ScRb2F5 in #12 was studied in r2SCAN + SOC, where its valence spin splitting equals 0.00 meV, its valence spin splitting coefficient α equals 0.00 eV Å, its conduction spin splitting equals 0.00 meV and its conduction spin splitting coefficient α equals 0.00 eV Å.